DFT results

crystal & symmetry & theory & remark & formation energy [eV per atom] \\
\hline
monoclinic Ta$_4$NbMo$_3$C$_4$ (tantalum niobium molybdenum carbide) & Pm, No. 6 & DFT (LDA) & doubtful: it includes the strain energy of another functional's geometry & -0.45 \\
Ta2SSe3 & R3m & PBE+D3(BJ) & - & -0.91 \\
Ag3Cu3Sn2 & Pmm2 & MACE-MPA-0 (machine-learned potential) & - & 0.06 \\
tetragonal ordered GeHf$_{0.5}$Ti$_{0.5}$O$_3$ & I4mm, No. 107 & WC & doubtful: it includes the strain energy of another functional's geometry & -2.26 \\
rhombohedral ordered K$_{0.5}$Na$_2$Li$_{0.5}$Sb & R-3m, No. 166 & SevenNet-0+D3(BJ) (machine-learned potential) & - & -0.43 \\
rhombohedral Na$_6$Mn$_7$O$_{14}$ (sodium manganese oxide) & R-3, No. 148 & PBE+U & - & -1.99 \\
tetragonal ordered Ga$_{0.8}$Al$_{0.2}$Sb & I-4, No. 82 & DFT (PBEsol) & - & -0.12 \\
tetragonal CaSnZnO$_3$ (calcium tin zinc oxide) & P4mm, No. 99 & MACE-MPA-0 (machine-learned potential) & doubtful: it includes the strain energy of another functional's geometry & -1.77 \\